- Au2AgIn2Sn [P-4m2], -2.25% biaxial strain in the (001) plane, other dimensions held: PBEsol min. optical phonon freq. at Γ (imag. as negative) 39.69 cm⁻¹